Calculations on Ir2Ti4Si3Ge in Amm2 with PBEsol+DMFT yield a largest screened d-shell local moment in the paramagnetic phase of 0.149 μB, a largest instantaneous d-shell moment m_inst of 1.637 μB and a quasiparticle mass enhancement 1/Z of 1.157. Calculations on Fe2SrSe4 in I4/m (biaxial ε∥ = +1.6%, (001) plane) with DFT (PBEsol) yield a computed band gap Eg of 0.0 eV. Calculations on ScCdSbS in R3m (with the lattice vectors of CdInSbS) with HSE06 hybrid DFT yield a computed Eg (direct) of 1.185 eV. With r2SCAN meta-GGA, we obtain for AlHf4CN4 in I4mm an average volume per atom of 11 Å³ per atom. Calculations on TiMg2SiN4 in Pmn21 (biaxial ε∥ = +0.5%, (001) plane) with DFT (PBEsol) yield an average volume per atom of 12 Å³ per atom. Calculations on CuGe2As3 in Cc (P = 2 GPa) with PBEsol+U yield a computed band gap Eg of 0.0 eV. With DFT (PBEsol), we obtain for AlRb3F6 in I4/m (remark: doubtful: the cell is unstable against strain in DFT) an elastic stiffness c11 of 54.07 GPa, an elastic stiffness c12 of 30.99 GPa, an elastic stiffness c13 of 24.81 GPa, an elastic stiffness c33 of 82.42 GPa and an elastic stiffness c44 of -34.05 GPa. Calculations on ordered Hf0.25Zr0.75P in P-3m1 with PET-OMat-S (machine-learned potential) yield an average volume per atom of 19 Å³ per atom. Calculations on Ni2Pd6Fe in Fmmm (biaxial ε∥ = +1.2%, (001) plane) with BEEF-vdW yield a total magnetic moment per atom of 0.7 Bohr magnetons per atom. With PET-OMat-S (machine-learned potential), we obtain for Nb7Co6 in R-3m (+1.5% uniaxial strain along [11-20]) a strain energy per atom of 2.213 meV/atom and an axial stress under uniaxial loading (tensile positive) of 3.256 GPa. With HSE06 hybrid DFT, we obtain for MgCu2Cl4 in I-42m an average volume per atom of 23 Å³ per atom. Calculations on RhCaSe3 in Cmcm with LAK yield a DOS near EF (about ±0.2 eV) of 0.471 states/eV per atom. Calculations on Zr4CrAlN2 in P-6m2 with MACE-MPA-0 (machine-learned potential) yield a lowest Γ-point phonon frequency excluding acoustic modes (imaginary reported as negative) of 52.31 cm-1. Calculations on VMn3Ag3S8 in R-3m (biaxial ε∥ = +1.5%, (0001) plane) with BEEF-vdW yield a computed band gap Eg of 0.0 eV. Calculations on Ni5Co3B8 in Cm with PET-OMat-S (machine-learned potential) (remark: without LO-TO splitting) yield a top zone-centre optical mode of 756 cm-1. Calculations on Mg6FeGe2 in P-62m (biaxial ε∥ = -1.5%, (11-20) plane) with r2SCAN meta-GGA (remark: doubtful: the cells may be in different spin or electronic states, so their differences needn't come from the stated change) yield a strain energy per atom of 2.175 meV/atom. With HISS+SOC, we obtain for GaPtMo in Cmmm (with the lattice vectors of MoPtAl) (remark: doubtful: it relaxed to a cell whose proportions differ from the given one's by over 8%) a computed band gap Eg of 0.0 eV. With PET-OMAD-S (machine-learned potential), we obtain for B5Al3N4As4 in R3m a formation energy from the elements of -0.2 eV atom⁻¹. Calculations on VMgO3 in Cmcm with r2SCAN meta-GGA yield a lattice parameter a of 5.247 Å, a b-axis lattice constant of 10.11 Å, a c-axis lattice parameter of 5.225 Å, a density ρ of 2.953 g cm⁻³, a mean nearest-neighbour distance of 1.827 Å and a shortest O–neighbor distance in the first coordination shell of 1.657 Å. With GW (G0W0 from r²SCAN), we obtain for TiAl2BaO6 in R32 a computed Eg (direct) of 3.432 eV. Calculations on Zn2RuTi3 in P4/mmm with r2SCAN meta-GGA yield an average volume per atom of 15 Å³ per atom. With PBEsol+DMFT, we obtain for NbAlN in P4/nmm a largest screened d-shell local moment in the paramagnetic phase of 0.074 μB, a largest instantaneous d-shell moment m_inst of 1.631 μB and a quasiparticle mass enhancement 1/Z of 1.080. With LAK, we obtain for CuAg2PTe4 in I-4 (remark: doubtful: it includes the strain energy of another functional's geometry) a formation energy from the elements of 0.0 eV atom⁻¹. Calculations on Al5Co4Ir in P4/mmm with r²SCAN+rVV10 yield a DOS near EF (about ±0.2 eV) of 0.399 states/eV per atom.